Computed values

AgBO2 in Cc; HSE06; calculated smallest direct gap: 2.92 eV; calculated band gap in the presence of spin-orbit coupling: 2.78 eV; mass density: 3.97 g/cc; formation energy with respect to competing phases: 37 meV per atom
ZrNiSi in Pnma; r2SCAN; modulus of rigidity: 108 GPa; Young's modulus: 267 GPa
TiCu2P in I41/amd; r2SCAN; E_f: -0.63 eV per atom
Ta2As4O15 in P21; HSE06; calculated smallest direct gap: 5.32 eV
YNiRuGe2 in I-4m2; r2SCAN; E_f: -0.69 eV per atom
AgCuGa2Te2Se2 in C2; HSE06; calculated band gap Eg: 1.19 eV
anti-CdI2-type Ti2O in P-3m1; r2SCAN+rVV10; E_f: -2.03 eV per atom
TbCd2Sn in P4/mmm; r2SCAN+rVV10 (remark: 4f moments left out); net magnetization: 0.00 μ_B/atom
ordered Hf0.5Zr0.5N in R-3m, substrate: MgO(001); r2SCAN; strain ε at the optimal simple lattice match with MgO(001): 7.6 %; MCIA on MgO(001) (mismatch ≤ 2%): 177 Å²
Fe7Ni in Im-3m; r2SCAN; incompressibility: 192 GPa
Sr2InGe3 in P3m1; r2SCAN; incompressibility: 46 GPa
CdGaAsS in R3m, (11-20) surface; r2SCAN+rVV10; depth of the conduction band minimum below the vacuum level in semilocal DFT: 4.42 eV; ionisation energy I at the semilocal level: 5.46 eV
ordered TiGe1.5Si0.5 in Pmma; r2SCAN; modulus of rigidity: 87 GPa; Young's modulus: 211 GPa
ordered MgTe0.75Se0.25 in P-4m2; G₀W₀@r2SCAN; one-shot GW band gap: 3.95 eV
K2ZnS2 in Ibam; r2SCAN+rVV10; incompressibility: 31 GPa
ordered Mg0.5Zn0.5S in P-4m2; r2SCANh; cell volume per atom: 21.1 Å³/atom